Simulation summary

When Fe2(O2)F5 [Imma] is calculated with DFT-HSE06, the computed band gap is 0.8 eV.

We ran DFT-r2SCAN on RbScF₄ [Cmcm] and found that its computed band gap is 6.8 eV.

We ran DFT-HSE06 on Cs₂BaCu₃F₁₂ [C2/m] and found that its computed band gap is 0.0 eV.

We ran GW (G₀W₀@r2SCAN) on cubic scandium sesquioxide [Ia-3] and found that its computed band gap is 6.5 eV. Experimentally, it has a band gap of 5.7 eV.

We ran DFT-r2SCAN on Sc₇Sn [Fm-3m] and found that its computed band gap is 0.0 eV.

When MnAl₂I₆Br₂ [C2/m] is calculated with DFT-HSE06, the computed band gap is 3.8 eV.

When LiPu₂F₈ [C2/m] is calculated with DFT-HSE06, the computed band gap is 0.0 eV.

When KNa₂RhH₆ [P-3m1] is calculated with DFT-HSE06, the computed band gap is 3.9 eV.

We ran DFT-r2SCAN on Sc6Sb2AsSe3 [C2/m] and found that its computed band gap is 0.0 eV.

When SrAgRu₂O₈ [C2/m] is calculated with DFT-HSE06, the computed band gap is 0.0 eV.

When Cs₃Cd₂PaO₆ [P-3m1] is calculated with DFT-HSE06, the computed band gap is 2.9 eV.

We ran DFT-HSE06 on Rb3Bi2Br9 [P21/c] and found that its computed band gap is 3.6 eV. As measured, Rb3Bi2Br9 (orthorhombic, Pnma) has a band gap of 2.62 eV.

We ran DFT-HSE06 on LaSc₄S₆ [Cmcm] and found that its computed band gap is 0.0 eV.

We ran DFT-HSE06 on PdAuF₄ [C2/c] and found that its computed band gap is 0.0 eV.

When MgNiAl₃ [Pnma] is calculated with DFT-r2SCAN, the computed band gap is 0.0 eV.

When Ca2PdPt4Ge3 [P-4m2] is calculated with DFT-HSE06, the computed band gap is 0.0 eV.